DFT results

Pd_5/O-TiN(111) (full O layer on the next N sites), most stable three-dimensional or standing geometry / r²SCAN+rVV10 (remark: an idealized termination) / closest Pd···Pd contact within the cluster: 2.51 Å / shortest bond length to surface O: 2.14 Å / q_B(cluster): 0.98 e / Hirshfeld net spin population N↑ − N↓ of the cluster: 2.8 μB / binding energy of the cluster to the surface, relative to the free cluster in the same frozen geometry (positive if bound): 3.10 eV
4-atom Pd cluster on θ-TaN(0001) with a full layer of NH in the sites of the next N, energetically best arrangement flat on the substrate / PBEsol (remark: a lower flat form between the capping groups may have been missed; an idealized termination) / closest Pd···Pd contact within the cluster: 2.52 Å / shortest bond length to surface H: 1.92 Å / q_B(cluster): -0.37 e / Hirshfeld net spin population N↑ − N↓ of the cluster: 1.0 μB / binding energy of the cluster to the surface, relative to the free cluster in the same frozen geometry (positive if bound): 1.42 eV